Simulation summary

When the fifth transition state in the aqueous cleavage of the Ge-N bond of GeF3-NHGe(OH)3 (a cluster model of the oxidised surface of a nitride of Ge) by acid hydrolysis with H3O⁺ (3 further explicit waters, etchant at 1 mol/L, associative path; at this point: Ge-N breaks) is calculated with B3LYP-D4/C-PCM, the r(Ge–N_leaving) is 3.386 angstrom and the magnitude of the imaginary vibrational frequency is 46 cm^-1.
We ran B3LYP-D4/C-PCM on the third intermediate in the aqueous cleavage of the Ge-N bond of GeF3-NH2 (a cluster model of the oxidised surface of a nitride of Ge) by water (3 further explicit waters, in pure water, associative path; at this point: adduct) and found that its r(Ge–N_leaving) is 1.944 angstrom, its germanium–oxygen distance in the new bond is 1.760 angstrom and its angle of the new bond relative to the bond to the leaving group is 122 °.
When the second transition state in the aqueous cleavage of the Ge-N bond of GeF3-NH2 (a cluster model of the oxidised surface of a nitride of Ge) by HF with H3O⁺ (3 further explicit waters, etchant at 1 mol/L, its parts already together, associative path; at this point: H transfer) is calculated with B3LYP-D4/C-PCM, the r(Ge–N_leaving) is 1.862 angstrom and the magnitude of the imaginary vibrational frequency is 592 cm^-1.